Simulation summary

We ran PBEsol+DMFT on Ba3MnSb2O6 (P-3m1) (at 6 GPa) and found that its long-time d-shell moment in the paramagnet (maximum over sites) is 4.710 Bohr magnetons and its largest instantaneous d-shell moment m_inst is 4.742 Bohr magnetons.